| Formula | Space group | Case | Functional | Remark | Result |
|---|---|---|---|---|---|
| IrPdCo2Ge4 | Pm | - | RPBE | doubtful | density of states N(E) averaged over approximately E$_F$ ± 0.2 eV 0.453 states/eV per atom |
| TiVO$_4$ | Cmmm | -3% uniaxial deformation along [001], cell otherwise fixed | DFT (PBE) | - | density of states N(E) averaged over approximately E$_F$ ± 0.2 eV 0.434 states/eV per atom; spin polarisation in the vicinity of the Fermi level 95.95 %; maximum site-projected spin moment 0.743 μB; E$_{strain}$ 14.52 meV/atom; axial stress under uniaxial loading (tensile positive) -15.23 GPa |
| NiMnSb | I$\bar{4}$m2 | - | SevenNet-0 (machine-learned potential) | not the ground state | enthalpy of formation -0.2 eV per atom |
| GeP | - | ultrathin sheet | rev-vdW-DF2 | - | VBM depth below vacuum 5.8 eV |